crystal	system	functional	remark	¹¹⁵In nuclear quadrupole coupling constant (C_Q) [MHz]
amorphous InGaZnO₄ quenched at 270 K/ps	In atom (bonded to 5 O at 2.04 to 2.25 Å), non-defective cell, melt-quench realization 6	HSE06 on r2SCAN geometries	such values missed their lab check, which had only other elements; a learned potential made the glass	227